{"compound": "Mn2IrRh2PtAlGa", "space_group": "I212121", "method": "r2SCAN", "remark": "doubtful: it includes the strain energy of another functional's geometry", "energy of mixing from Mn2IrRh2PtAl2 and Mn2IrRh2PtGa2 in the P-4m2 structure [meV/atom]": -0.755}